* Nb₄Ge₄BiSb₃ (space group I4mm): PET-OMat-S (machine-learned potential) B_0 116 GPa
* AlInPSb (space group P222₁): r2SCAN B_0 62 GPa
* GaLaCaGe (space group Amm2): PBEsol B_0 56 GPa
* Ba4Se3 (space group C2/m), on the lattice of Sr4Se3: PBEsol B_0 43 GPa
* V6NiP (space group P-3): PBEsol B_0 221 GPa
* AuRbCs₄O₂Se (space group P4/mmm): SevenNet-l3i5 (machine-learned potential) B_0 20 GPa
* Na₉NTe₃ (space group Pm3̄m): PET-OMat-S (machine-learned potential) B_0 23 GPa
* Al₄GaBAs₆ (space group P3m1): GFN1-xTB (tight binding) B_0 75 GPa
* InCo₂Ge (space group Fm3̄m): r2SCAN (remark: doubtful) B_0 148 GPa
* Zn₂HgSeTe₂ (space group P3m1): PET-OMat-S (machine-learned potential) B_0 41 GPa
* NaYPo2 (space group R-3m): PET-MAD-S 1.6 (machine-learned potential) B_0 28 GPa
* SrCoSb (space group P63/mmc), on the lattice of SrPdSb: PBEsol B_0 38 GPa
* CdSnMg₂S₄ (space group C2/m): PBEsol B_0 74 GPa
* Ag₇Rh (space group Fm3̄m): PBEsol B_0 134 GPa
* PbBa₂S₃ (space group P3̄m1): WC B_0 51 GPa
* Al₃CuP₂Te₂ (space group P4̄m2): PBEsol B_0 72 GPa
* TaKO₃ (space group R3̄): HSE06 B_0 81 GPa [lab value: TaKO3 (Pm-3m): bulk modulus 230 GPa]
* Cd2InSbO6 (space group R3): SevenNet-0+D3(BJ) (machine-learned potential) B_0 149 GPa
* MoPtAu (space group Cmmm): EAM (force field) B_0 156 GPa
* La3Au3Bi2AsH3 (space group R3): PBEsol B_0 76 GPa
* In₃AuP₂Te₂ (space group P4̄m2): r2SCAN B_0 58 GPa
* Cd₂Ag₃AsO₆ (space group C2/m): r2SCAN B_0 120 GPa
* ZnAgLaSr (space group Cm): PET-MAD-S 1.6 (machine-learned potential) B_0 37 GPa
* NbTi₃CN₃ (space group Amm2): PBEsol B_0 299 GPa